Computed values

RhCl(CO)2(ads) on O-precovered Rh(211) with an O areal density of 7.5 × 10^14 cm⁻², simulation cell of 1.07 nm² in the surface plane / RPBE//rev-vdW-DF2 (remark: the same calculation in rev-vdW-DF2 missed its lab check on clean surfaces; the layer rearranges into a higher form than its reference, and a lower one may exist) / chemisorption or physisorption energy (negative if bound) -0.98 eV
AlH3(N(CH3)3) adsorbed on Mo(110) precovered with 2.9 (CH3)3CN per nm², simulation cell of 1.75 nm² in the surface plane / optB88-vdW//rev-vdW-DF2 (remark: the same calculation in rev-vdW-DF2 missed its lab check on clean surfaces; it may split as it lands) / chemisorption or physisorption energy (negative if bound) -2.61 eV